Calculated properties

ordered Ga0.25Al0.75Sb [P-43m]
functional: r²SCAN+rVV10
cell volume per atom: 29.0 Å³ per atom

Ta8CuAu3 [P4/mmm], (111) surface
functional: DFT-r2SCAN
E_vac − EF: 4.51 eV

Ta2WPt [P4/nmm]
functional: DFT-r2SCAN
shear modulus μ: 69 GPa
elastic modulus (E): 190 GPa

(10-10) La3OsIr2In3 surface [P-62m]
functional: DFT-r2SCAN
remark: on (10−10), nearest to Ir and La
r2SCAN final-state (FS) energy of CH4 split into neighbouring adsorbates: -0.13 eV

TiNi12Zn3 [Im-3m]
functional: DFT-r2SCAN
crystallographic density Dx: 8.87 g/cm3
signed distance to the hull of all other phases (positive above): 5 meV per atom
cohesion energy: 4.27 eV per atom
density of states at the Fermi level: 0.53 per eV per atom

Cr3B2 [Cmmm], no spin
functional: DFT-r2SCAN
crystallographic density Dx: 6.64 g/cm3
cohesion energy: 4.81 eV per atom
density of states at the Fermi level: 0.669 per eV per atom
experiment: Cr3B2 (phase not stated): density 6.14 g/cm³ (288 K)

Co2Pt5Cu [I4/mmm]
functional: DFT-r2SCAN
maximum atomic magnetic moment μ_max: 2.23 μB
μ_0M_s: 0.58 T
absolute DOS spin polarization at EF: 42 %
min(E_non-FM) − EFM: 4 meV per magnetic atom

UFe2SiC [Cmcm]
functional: DFT-r2SCAN
bulk modulus K: 143 GPa

Ba16LaCu7TaTe7O48 [Cmmm]
functional: DFT-r2SCAN
remark: the magnetic order is undecided
maximum atomic magnetic moment μ_max: 0.67 μB
μ_0M_s: 0.01 T
min(E_non-FM) − EFM: -16 meV per magnetic atom

NaY15In15AsO48 [P1]
functional: DFT-HSE06
theoretical electronic band gap: 4.09 eV

Ti4Re2O [Fd-3m]
functional: DFT-r2SCAN
ΔHf: -1.01 eV per atom

(313) CaNd2Os3Si9 surface [Fmm2]
functional: DFT-r2SCAN
surface energy per unit area: 1.50 J m⁻²